Computed values

## polar orthorhombic (space group No. 29) Hf0.5Zr0.5O2 co-substituted with Al (3.12% of cation sites) and Gd (3.12% of cation sites) plus compensating O-site vacancies (1.56% of O sites), stress-free, one quasi-random Hf15Zr15AlGdO63 cell
r²SCAN+rVV10 results
average effective coordination number of Al: 4.9
average first-shell bond length of Al: 1.882 Å
average effective coordination number of Hf: 6.7
average first-shell bond length of Hf: 2.127 Å
average effective coordination number of Zr: 6.5
average first-shell bond length of Zr: 2.140 Å

## first intermediate in the aqueous cleavage of the Si-H bond of SiH2(CH3)-H (a cluster model of hydrogen-rich SiC or SiCO) by OH⁻, 3 further explicit waters, etchant at 1 mol/L, associative path; at this point: adduct
B3LYP-D4/C-PCM results
silicon–hydrogen separation along the bond to the leaving group: 1.502 Å
internuclear separation R(Si–O) of the new bond: 1.971 Å
angle between the newly formed bond and the leaving-group bond: 87 deg

## single chlorine atom on the (100) face of iron
r²SCAN+rVV10 results
remark: this method missed its lab check on barriers
activation energy for adatom hopping along the easiest direction: 0.060 eV

## amorphous hydrogenated silicon carbonitride (a-SiCN:H) containing 21 at.% hydrogen (Si46N32C26H28 model), reaction Si-H + HCl → Si-Cl + H2 of one molecule with one Si-H bond, at one 1.49 Å bond picked for a low transition state and for a low product, with the attacked Si bonded to 1 H, 2 N and 1 C, and the leaving H to 1 Si
r²SCAN on r²SCAN+rVV10 geometries results
remark: barely checked against measurements; the glass is a bond-switching model; this glass's gap and easiest reactions may be those of defects; probably about 0.2 eV too low, to judge by coupled cluster on molecules
barrier height ΔE‡ relative to the infinitely separated molecule and glass: 1.11 eV
activation energy Ea from the lowest-energy pre-reaction state at the bond: 1.06 eV

## OH-terminated α-cristobalite SiO2(101) with 4.9 single Si-OH groups per nm², band of the bend of OH bonded to Si (the higher in wavenumber of 2 such; one mode per cell) at the reacting site after the step O-Ru(C5H5)* + H2O + H2O → O-Ru(OH)* + CpH + H2O (earlier: RuCp2 binds at O-H and loses Cp as CpH), 1.6 nm² cell
r²SCAN+rVV10 results
remark: not checked against measurements; the product may have lower forms
absolute IR intensity A per cell (E-field perpendicular to the surface): 23 km/mol

## amorphous oxide of Ga and Zn in the atomic ratio 1:2, Zn atom (bonded to 4 O; 2.40 Å from the defect) at interstitial H (charge -1; as a hydroxyl; nearest metals Zn at 2.4 Å, Zn at 2.5 Å, Ga at 2.6 Å, Zn at 2.7 Å and Ga at 3.2 Å)
DFT (r2SCAN) results
remark: such values missed their lab check; a learned potential made the glass; the structure isn't a minimum in HSE06; metals trap two of the electrons, and in HSE06 such forms are almost never as stable as charge +1; includes a lasting rearrangement of the glass
QCC C_Q for Zn-67: 22.9 MHz
electric-field-gradient (EFG) asymmetry η: 0.36

## amorphous mixed oxide of indium, gallium and zinc in the atomic proportions 5:1:3, In atom (bonded to 5 O and 1 H; to 6 O without the defect; 2.11 Å from the defect) at an O vacancy holding one H (charge -1; as H on metal; the missing O was bonded to 2 In, 1 Ga and 1 Zn; nearest metals Ga at 1.8 Å, In at 2.1 Å, In at 2.2 Å, Zn at 2.2 Å and In at 3.5 Å)
DFT (r2SCAN) results
remark: not checked against measurements; a learned potential made the glass; it may ionize in a larger cell; metals trap two of the electrons, and in HSE06 such forms are almost never as stable as charge +1; without the cell's charged background, about 0.2 eV higher per unit of positive charge; with the core hole its sign may differ
initial-state In 1s core-level shift (CLS) from the mean In binding energy in the defect-free film: 0.30 eV
initial-state In 1s core-level shift (CLS) from the same atom's binding energy in the pristine structure: 0.39 eV

## amorphous Ga-Zn oxide (Ga:Zn = 1:5), Zn atom (bonded to 4 O; to 5 O without the defect; 2.54 Å from the defect) at an O vacancy (charge +2; the missing O was bonded to 4 Zn; nearest metals Zn at 2.1 Å, Zn at 2.4 Å, Zn at 2.5 Å, Zn at 2.5 Å and Zn at 3.0 Å)
DFT (r2SCAN) results
remark: such values missed their lab check; a learned potential made the glass
QCC C_Q for Zn-67: -7.7 MHz
electric-field-gradient (EFG) asymmetry η: 0.87

## amorphous mixed oxide of indium, gallium and zinc in the atomic proportions 1:3:6, Zn atom (bonded to 4 O; 2.86 Å from the defect) at an O vacancy (charge 0; the missing O was bonded to 4 Zn; nearest metals Zn at 1.6 Å, Zn at 1.8 Å, Zn at 1.8 Å, Zn at 2.9 Å and Zn at 3.1 Å)
HSE06 on r²SCAN geometries results
remark: such values missed their lab check; a learned potential made the glass
QCC C_Q for Zn-67: 30.6 MHz

## amorphous mixed oxide of indium, gallium and zinc in the atomic proportions 5:1:6, In atom (neighbours O at 2.03, 2.12, 2.12, 2.25, 2.35 and 2.52 Å; nearest metal In at 3.09 Å), defect-free, quenched sample 7
LAK ΔSCF on r²SCAN geometries results
remark: not checked against measurements; a learned potential made the glass
In 3d XPS binding energy shift vs. the mean over In atoms in the defect-free film: 0.15 eV

## bare rutile SnO2(110), surface Sn atom (bonded to 5 O, and to O of the adsorbate; 1.5 Å below the adsorbate-free surface's top heavy atom; one of 2 alike) beside reacted hexafluoroacetylacetone (enol) (split into C5HF6O2 (on Sn) and H (on O)), coverage 0.78 per nm²
PBEsol ΔSCF on r²SCAN+rVV10 geometries results
remark: its lab check passed, but had no case like this; its calibration, in a metal, may not carry over; other products may be lower
Sn 3d5/2 core-level binding energy (CLBE, from the surface's pre-adsorption vacuum level, aligned to one measured peak): 492.88 eV

## Al3Ru2 (I4/mmm), Os2Al3-type structure, in shear on (001) along [010], other stresses relaxed
DFT (r2SCAN) results
relative volume change at 21% shear strain: 3.7 %
relative volume change at 22.9% shear strain: 4.4 %
relative volume change at 24.5% shear strain: 5.0 %
relative volume change at 26.2% shear strain: 5.7 %
relative volume change at 28% shear strain: 6.6 %